Calculated properties

| Formula | Case | Theory | Remark | Length of the Br-Hf bond to the substrate [Å] | Hydrogen-bond distance to the H of the donor O–H group [Å] | Vertical position with respect to the top non-H surface atom prior to adsorption [Å] |
|---|---|---|---|---|---|---|
| OH-terminated m-HfO2(-111) (terminal OH: 2.3 nm⁻², bridging OH: 2.3 nm⁻²) | Br atom (bonded to Hf of the surface; accepting an H bond from O) of reacted SiBr4 (split into Br3Si (on Hf and O) and Br (on Hf)), θ = 0.76 nm⁻² | r²SCAN+rVV10 | other products may be lower | 2.72 | 2.22 | 1.0 |